First-principles data

formula & space group & case & functional & remark & result \\
\hline
amorphous In-Ga-Zn-O (In:Ga:Zn = 1:2:1) & - & O atom (bonded to 2 Ga and 1 Zn; to 3 Ga and 1 Zn without the defect; 3.04 Å from the defect) at interstitial H (charge +1; as a hydroxyl; nearest metals Ga at 2.3 Å, Zn at 2.4 Å, Ga at 2.5 Å, Zn at 2.7 Å and Ga at 2.9 Å) & HSE06 on r2SCAN geometries & such values missed their lab check; a learned potential made the glass & ¹⁷O NMR quadrupolar coupling parameter C_Q 2.85 MHz \\
bare TiN(100) & - & reaction Mo(NtBu)2(NMe2)2 → Mo(NtBu)2(NMe2)* + NMe2* (Mo(NtBu)2(NMe2)2 = bis(tert-butylimido)bis(dimethylamido)molybdenum) at a full inhibitor layer of butylphosphonic acid (bound by BuPO3H2 → PC4H10O3* + ½ H2; 5.6 per nm²), less one molecule per cell,, 1.78 nm² cell, gas at 10 Pa & transition-state theory on r2SCAN+rVV10 & not checked against measurements; from a constrained structure, not a true saddle; the final products' energy is unknown; with estimated vibrations & log10(net TOF / s⁻¹) at 150 °C, without competing reactions -79.8; log10(net TOF / s⁻¹) at 250 °C, without competing reactions -65.9; log10(net TOF / s⁻¹) at 350 °C, without competing reactions -56.5 \\
gaseous GaH2(NiPr2) & - & name: (diisopropylamido)dihydridogallium & ωB97X-D3(BJ) & - & q$_{Hirshfeld}$(Ga) 0.40 e; net Hirshfeld charge on each monatomic H ligand of the central Ga -0.13 e; Hirshfeld charge on the diisopropylamido ligand -0.14 e \\
Sb-doped SiGe (F-43m, 3.7×10²⁰ cm⁻³, 1.56% of Ge sites substituted) & - & neutral dopants arranged periodically in an ordered alloy, fixed undoped r2SCAN cell, without spin-orbit interaction & TASK on r2SCAN geometries & the same calculation in HSE06 missed its lab check & computed carrier-induced bandgap shift at matched electron density (undoped host, uniform neutralising background) -0.013 eV; electron optical mass in the jellium-doped pure host at equal carrier density 0.322 m_e; unscreened plasma frequency of the undoped host with the same number of electrons in a jellium background 1.25 eV \\
gas-phase dissociation NHtBu⁺ (rearranged) → NtBu + H⁺ & - & parent molecule: tert-butylaminyl radical & ωB97M-V//ωB97X-D3(BJ) & not checked against measurements & D(0 K) 12.18 eV \\
gaseous AlHF & - & name: fluorohydridoaluminium & ωB97X-D3(BJ) & - & zero-point energy 0.200 eV \\
five-coordinate site of α-AlF$_{3}$(01-12) & - & reaction Al* + 3 F* + HCl(g) → Al vacancy + AlF2Cl(g) + HF(g) at a top Al atom (originally bonded to 5 F), 1.92 nm² surface cell & HSE06-D3(BJ)//r2SCAN+rVV10 & r2SCAN+rVV10 missed its lab check on which materials etch & overall reaction energy, normalised to the number of atoms removed 5.39 eV \\
amorphous In-Ga-Zn-O (In:Ga:Zn = 1:3:6) & - & O atom (bonded to 4 Zn at 1.91 to 1.99 Å), pristine, quenched model 1 & DFT (r2SCAN) & such values missed their lab check; a learned potential made the glass & ¹⁷O NMR quadrupolar coupling parameter C_Q 2.76 MHz; electric field gradient asymmetry parameter 0.58 \\
perovskite-phase SrHfO$_{3}$ & - & coherently strained (001) film, biaxial ε$_{∥}$ = -1%, P21/m symmetry & r2SCAN+rVV10 & not checked against measurements & strain-induced energy change ΔE from the zero-stress state 14.0 meV per formula unit; in-plane stress (σ$_{xx}$ + σ$_{yy}$)/2 (tensile positive) -3.4 GPa \\
the aqueous equilibrium [WO2(C2H4O2)(OH)2(H2O)] + C2H4O2 ⇌ [WO2(C2H4O2)2(OH)2] + H2O & - & ligand, in any protonation state: acetate & PBE0-D3(BJ)/SMD//B3LYP-D4 with no outer waters & not checked against measurements, and ωB97M-V/SMD's mean absolute error on binding constants is 8.1 log units & decadic logarithm of K$_{eq}$ at 25 °C -2.0 \\
*CH$_{3}$CH$_{2}$CH$_{2}$ → *CH$_{3}$CHCH$_{2}$ + *H over Ru(0001) & - & - & rev-vdW-DF2 & - & TS C···H distance (bond cleavage) 1.49 Å; magnitude of the imaginary frequency at the transition state in the rigid-slab approximation 834 cm⁻¹; Bader charge on the adsorbate in the transition state (net) -0.24 e; ZPE difference between transition state and initial state -0.11 eV \\
orthorhombic Ba-In compound BaIn & Cmcm & relaxed using the r2SCAN functional, c the shortest axis and b the longest & r2SCAN + Boltzmann transport with a constant relaxation time & this method missed its lab check on Hall coefficients for a constant mean free path; the mean Hall coefficient's sign depends on the scattering that is assumed & ordinary Hall coefficient for B ∥ a and ω$_{cτ}$ ≪ 1 at 295 K (R$_{H}$ < 0 for electrons) -10.6 ×10⁻¹⁰ m³/C; low-field ordinary Hall constant at 295 K for a field applied along the b direction (positive if hole-like) 1.32 ×10⁻¹⁰ m³/C; low-field ordinary Hall coefficient R$_{H}$ at 295 K for B ∥ c -19.5 ×10⁻¹⁰ m³/C; orientation-averaged normal Hall coefficient at 295 K (low field, negative for n-type conduction) -9.60 ×10⁻¹⁰ m³/C \\
Si(111) with a full layer of H, one on each top Si atom & - & etch step (*Si)2SiF2 + H2O(g) → (*Si)SiF2(OH) + *SiH (H2O breaking the Si-Si back bond; once the site has reacted with 1 HF), 1.15 nm² surface cell & ωB97M-V//r2SCAN+rVV10 with a CCSD(T) cluster correction & r2SCAN+rVV10 missed its lab check on barriers & forward activation barrier starting from the adsorbed reactant 1.44 eV; transition-state energy relative to the separated reactants 1.24 eV; reverse activation barrier, E$_{a}$,rev 2.06 eV; overall barrier (largest rise from any state to a later one) 1.44 eV \\
clean amorphous InGaZnO$_{4}$ surface & - & O atom (bonded to Ru, and to Ga of the surface) of intact adsorbed RuO4, surface concentration Γ = 0.86 nm⁻² & r2SCAN+rVV10 & one small patch, and a learned potential made the glass & O-Ru bond distance 1.75 Å; d(O–Ga_surf) 2.24 Å; Δz above the uppermost heavy atom of the adsorbate-free surface 0.0 Å \\
diffusion of the Al vacancy along the coincidence interface of Al3Sc(111) with N-terminated WC-type TaN(0001) & - & periodic interface cell with 1:4 surface cells, 0° between the lattices, TaN strain -1.6% × -1.6% & DFT (PBEsol) & the same calculation in r2SCAN missed its lab check; an idealized interface & migration barrier E$_{m}$, [10-1] direction 1.20 eV; migration barrier E$_{m}$, [-12-1] direction 1.20 eV; excess migration barrier over bulk for the easiest direction 0.21 eV; migration barrier in the easiest direction minus the bulk's, plus the segregation energy -0.43 eV \\
SiH(NMe2)3 adsorbed on bare β-Ga2O3(010) & - & 0.73 intact molecules per nm² & r2SCAN+rVV10 & the surface is metastable, as it has a lower form; at best metastable, as a reacted form is lower in r2SCAN+rVV10 & q$_{ads}$ (Bader, net) 0.38 e; ΔE$_{vac}$ on adsorption -1.08 eV \\